Simulation summary

compound	symmetry	theory	calculated smallest valence-to-conduction band separation at the same k-point [eV]
cesium hexafluorohafnate (Cs₂HfF₆)	Amm2	HSE	7.82